## TaGa3 (I4/mmm)
r²SCAN results
states at Fermi level with spin-orbit coupling: 0.15 per eV per atom

## Au₂Zn₅ (C2/c)
r²SCAN results
states at Fermi level with spin-orbit coupling: 0.29 per eV per atom